- wurtzite AlN with In on 8.33% of the cation sites, with the dopants filling adjacent basal planes in turn, stress-free, Al44In4N48 cell, uniform polarization reversal through the layered hexagonal structure: r2SCAN+rVV10 transition-state cell volume normalized per cation site 20.28 Å3, axial ratio c/a at the transition state 1.272, calculated band gap (at the transition state) 3.28 eV